Simulation summary

CdZrO3 (R32)
functional: PBE
electron effective mass: 0.37 m₀